{"compound": "tetragonal Co4 Ni4 Pt1", "space_group": "I4/mmm", "method": "r2SCAN", "total magnetic moment per atom [Bohr magnetons per atom]": 1.18}
{"compound": "orthorhombic La1 Nb1 Sn2", "space_group": "Cmcm", "method": "r2SCAN", "total magnetic moment per atom [Bohr magnetons per atom]": 0.00}
{"compound": "orthorhombic B4 Fe5 Mn3", "space_group": "Cmmm", "method": "r2SCAN", "total magnetic moment per atom [Bohr magnetons per atom]": 0.00}
{"compound": "trigonal Co1 S4 Sc1 V1", "space_group": "P3", "method": "r2SCAN+rVV10", "remark": "the magnetic order is undecided", "total magnetic moment per atom [Bohr magnetons per atom]": 0.29}
{"compound": "BeBr2", "space_group": "Pmc21", "method": "rev-vdW-DF2", "total magnetic moment per atom [Bohr magnetons per atom]": 0.00}
{"compound": "tetragonal Na1 O4 Pb1 Sm1", "space_group": "P4_122", "method": "HSE06", "remark": "4f moments left out", "total magnetic moment per atom [Bohr magnetons per atom]": 0.00}
{"compound": "orthorhombic Ca2 O7 Ru2", "space_group": "Ima2", "method": "r2SCAN", "total magnetic moment per atom [Bohr magnetons per atom]": 0.00}
{"compound": "monoclinic Au1 Ge1 Nb1 O5", "space_group": "P2_1/c", "method": "r2SCAN+rVV10", "total magnetic moment per atom [Bohr magnetons per atom]": 0.00}